gas-phase reaction C6H5NH2 + cyclo[OSiH2OSiH2] → C6H5NHSiH2OSiH2OH, second reactant: a molecular model of a siloxane ring of two Si; surface modeled: silica; transition-state theory with Eckart tunneling on ωB97M-V//ωB97X-D3(BJ) (remark: not checked against measurements); log10 of the reaction probability per collision (100 °C, high-pressure limit) -11.7; log10 of the reaction probability per collision (200 °C, high-pressure limit) -10.4; log10 of the reaction probability per collision (300 °C, high-pressure limit) -9.7; log10 of the reaction probability per collision (400 °C, high-pressure limit) -9.1
polar orthorhombic (Pca21) ZrO2 with Gd on 12.5% of the cation sites and compensating vacancies on 3.12% of the O sites, (111) film at +2% biaxial strain, one quasi-random Zr28Gd4O62 cell; r2SCAN (remark: not checked against measurements; the polar phase is strongly distorted; a more distorted form of the stress-free polar phase is lower; linear only in small fields); mean static permittivity (at fixed strain) 35.2; static permittivity normal to the film (at fixed strain) 32.2; static permittivity along the long axis a (at fixed strain) 22.9; static permittivity along b (at fixed strain) 32.5; static permittivity along the polar axis c (at fixed strain) 50.3
gaseous SiH2CH3; ωB97X-D3(BJ); dipole moment 0.93 D
a-InGaZnO$_{4}$ model prepared by cooling at 3 K/ps, O atom (bonded to 1 Ga and 2 Zn; 3.93 Å from the defect) at an O vacancy holding two H (charge +2; as one H on metal and a hydroxyl; the missing O was bonded to 2 In and 1 Ga; nearest metals Ga at 1.9 Å, In at 2.0 Å, In at 2.3 Å, Ga at 3.3 Å and Zn at 3.6 Å); r2SCAN (remark: not checked against measurements; a learned potential made the glass; without the cell's charged background, about 0.2 eV higher per unit of positive charge; with the core hole its sign may differ); initial-state O 1s binding-energy shift (relative to its element's mean in the defect-free film) -0.14 eV; initial-state O 1s binding-energy shift (relative to the same atom without the defect) 0.28 eV
tetragonal Al$_{3}$Ti (I4/mmm, #139), stoichiometric crystal, D022 structure; r²SCAN + transition-state theory with r²SCAN vibrations (remark: this method missed its lab check on diffusion in compounds); Arrhenius activation energy at 300 °C of the net-transport (not tracer) diffusivity of whole formula units (in the basal plane) 4.36 eV; log10 of the net-transport (not tracer) diffusivity of whole formula units in cm²/s at 100 °C (in the basal plane) -58.2; log10 of the net-transport (not tracer) diffusivity of whole formula units in cm²/s at 300 °C (in the basal plane) -37.7; log10 of the net-transport (not tracer) diffusivity of whole formula units in cm²/s at 400 °C (in the basal plane) -32.0; prefactor of the net-transport (not tracer) diffusivity of whole formula units (in the basal plane) 4 cm²/s; activation volume of the net-transport (not tracer) diffusivity of whole formula units (in the basal plane) 0.97 atomic volumes
substitutional Ta on the Ru site at the Σ3 (112)[1$\bar{1}$0] symmetric tilt grain boundary of CsCl-type RuAl, one solute atom per 0.87 nm²; PBEsol (remark: not checked against measurements); Rice-Wang change in the work of separation per solute atom (negative if embrittling) (solute at its most stable site on either fracture surface) -1.26 eV
Si$_{46}$N$_{32}$C$_{26}$H$_{28}$ model of a-SiCN:H at 21 at% H, reaction Si-C + H2O → Si-OH + H-C of one molecule with one Si-C bond, at one 1.92 Å bond picked for a low transition state, with the attacked Si bonded to 1 H, 1 N and 2 C, and the leaving C to 1 H and 3 Si at angles of 97°, 112° and 133° to the bond, in the product; r²SCAN+rVV10 (remark: the glass is a bond-switching model); Bader charge of the attacked Si 2.96 e; Bader charge of the leaving C -1.51 e; Bader charge of the molecule's O -1.49 e; Bader charge of the transferred H 0.12 e
ferroelectric LiNbO3 (R3c), interstitial B; DD-RSH-CAM (remark: a lower state may be missing; a less sure level; this method missed its lab check on levels); zero phonon line (hole capture at charge +2) 4.92 eV; relaxation energy (hole capture at charge +2) 0.84 eV; mean phonon energy (hole capture at charge +2) 100 meV; lower bound on the Huang Rhys factor (hole capture at charge +2) 8.3; classical barrier to nonradiative capture (hole capture at charge +2) 4.99 eV; emission peak if radiative (hole capture at charge +2) 4.09 eV
amorphous form of AlF$_{3}$, reaction AlBr* + 2 F* → Al vacancy + AlF2Br(g) at a top Al atom (originally bonded to 5 F), 1.39 nm² cell; RPBE//r²SCAN+rVV10 (remark: not checked against measurements; one site of one small amorphous model); desorption energy of the etch product 2.25 eV
Hf2=O• dangling bond near the a-HfO$_{2}$/1L WSe$_{2}$ interface, 1.1 Å into the amorphous HfO2 from interface 1; HISS (remark: one site in one model; shallow levels aren't counted; a metastable neutral radical may be missing); stable charge across the gap of monolayer WSe2 -1 e
monoclinic HfO2(010) between TiN(001) electrodes with 7.5 more O per nm², Hf atom (bonded to 7 O at 2.08 to 2.26 Å; 5.5 Å into the monoclinic HfO2(010) from the electrode's outer plane) in a stack; PBEsol ΔSCF on r²SCAN geometries (remark: atoms' shifts narrowly missed their lab check; one small model of the interface; the oxide's binding energies are probably too high); difference of the Hf 4f binding energy from that of gaseous HfF4 (the solid's counted from the Fermi level, and the gas's from the vacuum level) -8.52 eV
hexagonal TiSi$_{2}$ (P6$_{2}$22, #180), stacking fault on the (0001) plane, with a shift of 1/6[2-1-10]; LDA on r²SCAN geometries (remark: the same calculation in r2SCAN missed its lab check); fault energy 545 mJ/m²